clean GaN(10-10), reaction Be (adatom) + Ga (top layer) → Be (top layer) + Ga (adatom) (incorporation of an adatom), 1.32 nm² cell; ωB97M-V//r2SCAN+rVV10 (remark: not checked against measurements); ΔE$_{inc}$ (negative if favourable) -2.09 eV
clean Si(001)-2×1, strained by +1.5% in its plane, reaction Sn (adatom) + Si (top layer) → Sn (top layer) + Si (adatom) (incorporation of an adatom), 2.44 nm² cell; RPBE//r2SCAN+rVV10 (remark: not checked against measurements); ΔE$_{inc}$ (negative if favourable) 0.21 eV